Simulation summary

monoclinic PbPr2Si2Se8 [Cc, No. 9] by r2SCAN meta-GGA → formation energy -1.23 eV atom⁻¹
tetragonal Fe2Al3 [I4/mmm, No. 139] by r²SCAN+DMFT at 600 K with a fixed double counting → magnetic-ion PDOS normalized to the total DOS at the poorer DMFT gap edge (0 when the gap is absent or determined by a wide band) 0.00 %
tetragonal ScNiGa5 [P4/mmm, No. 123] by r2SCAN meta-GGA → volume per atom 15.9 Å³ per atom
Ti4BN2 [Cmcm], (130) surface by r2SCAN meta-GGA → surface energy 2.10 J/m2
monoclinic Ta5Mo11 [Pm, No. 6] by r2SCAN meta-GGA → theoretical density 12.50 g/cc, energy relative to competing phases 48 meV atom⁻¹, atomisation energy per atom 6.48 eV atom⁻¹, density of states at the Fermi energy 0.44 per eV per atom
triclinic YPS4 [P-1, No. 2] by r²SCAN+rVV10 → bulk modulus B0 23 GPa
tetragonal Fe2Ir [I4/mmm, No. 139], (102)-oriented surface by r2SCAN meta-GGA → surface energy 2.62 J/m2
tetragonal V2SiO5 [I41/amd, No. 141] by HSE06 hybrid DFT → computed band gap Eg 2.99 eV
orthorhombic Ti2ZnN [Cmcm, No. 63] by r2SCAN meta-GGA → theoretical density 5.75 g/cc, energy relative to competing phases -8 meV atom⁻¹, density of states at the Fermi energy 0.53 per eV per atom
monoclinic ordered Ta0.5Nb0.5O2 [P21, No. 4], (001)-oriented surface by r2SCAN meta-GGA → surface energy 1.24 J/m2
tetragonal MnNi9Ga2 [P4/mmm, No. 123] by r2SCAN meta-GGA → volume per atom 11.1 Å³ per atom
tetragonal Al2CS [I-42d, No. 122], (112)-oriented surface by r2SCAN meta-GGA → surface energy 1.57 J/m2
monoclinic MnFe2Ga3 [C2/m, No. 12], (101)-oriented surface by r2SCAN meta-GGA → surface energy 1.47 J/m2
MnFe3Al [P21/c], (010) surface by r2SCAN meta-GGA → surface energy 2.01 J/m2
TiTa5C3 [C2/m], (10-1) surface by r2SCAN meta-GGA → E_vac − EF 3.68 eV
MgAgSb [F-43m], temperature: 800 by PET-MAD, by classical dynamics at 300 K → linear thermal expansion coefficient at 300 K from molecular dynamics with a universal interatomic potential 21.5 10⁻⁶/K
V4Si2C [Pbam] by r2SCAN meta-GGA → volume per atom 12.2 Å³ per atom
cubic Cr4GeSe8 [F-43m, No. 216] by r2SCAN meta-GGA → formation energy -0.70 eV atom⁻¹
tetragonal Mn2Ga5 [P4/mbm, No. 127] by r2SCAN meta-GGA → bulk modulus B0 83 GPa
orthorhombic Ti2Pd3 [Cmcm, No. 63] by r2SCAN meta-GGA → theoretical density 8.94 g/cc, energy relative to competing phases -1 meV atom⁻¹, atomisation energy per atom 4.95 eV atom⁻¹, density of states at the Fermi energy 0.67 per eV per atom
orthorhombic BaRh5As3 [Cmcm, No. 63] by r2SCAN meta-GGA → magnetization M 0.00 μ_B/atom
CaCoB [P4/nmm] by r²SCAN+rVV10 → volume per atom 16.9 Å³ per atom
tetragonal MnGaSi [I4/mmm, No. 139] by r2SCAN meta-GGA → theoretical density 6.40 g/cc, energy relative to competing phases 122 meV atom⁻¹, atomisation energy per atom 3.69 eV atom⁻¹, density of states at the Fermi energy 0.42 per eV per atom
monoclinic Sr2Al2SiO7 [P21, No. 4] by HSE06 hybrid DFT → computed lowest direct bandgap 6.18 eV, computed band gap in the presence of spin-orbit coupling 5.98 eV [experiment: Sr2Al2SiO7 (tetragonal, P-421m): optical gap = 5.72 eV (powder, host absorption edge, undoped, diffuse reflectance)]